Computed values

scandium sulfide Sc3S4 (space group I4/mmm), biaxially strained by +0.8% in the (100) plane; DFT (r2SCAN); mean atomic volume 20.0 Å^3/atom